Calculated properties

SrAs3 in C2/m, on the lattice of SrP3 by r²SCAN -> lowest ω_opt(Γ) (< 0 if imaginary) 49.17 cm^-1
tetragonal KLaHf2O6 in P4/mmm, no. 123 by SevenNet-0 (machine-learned potential) -> lowest ω_opt(Γ) (< 0 if imaginary) -53.03 cm^-1